Within DFT (PBE), C54-TiSi2(0 1 0) (4.1 Å thick) is found to have a work function of 4.46 eV. As measured, TiSi2 (Fddd) has a work function of 3.95 eV.

Within DFT (PBE), MoW2O9 (space group P-3m1) (remark: doubtful: it includes the strain energy of another functional's geometry) is found to have an energy of mixing from WO3 and MoO3 in the Pm-3m structure of 1.544 meV/atom.